Calculated properties

CaPS$_{3}$ (space group No. 148) by PET-MAD-S 1.6+D3(BJ) (machine-learned potential) → Voigt–Reuss–Hill shear modulus 14.35 GPa, isotropic Young's modulus in the Voigt–Reuss–Hill (VRH) scheme 36.13 GPa, elastic stiffness constant C$_{11}$ 71.58 GPa, elastic stiffness constant C$_{12}$ 25.13 GPa, elastic stiffness constant C$_{13}$ 7.14 GPa, elastic stiffness constant C$_{33}$ 30.01 GPa
U2S3OCl4 (space group R3m) by MACE-MPA-0+D3(BJ) (machine-learned potential) → V/N 25.4 Å³ per atom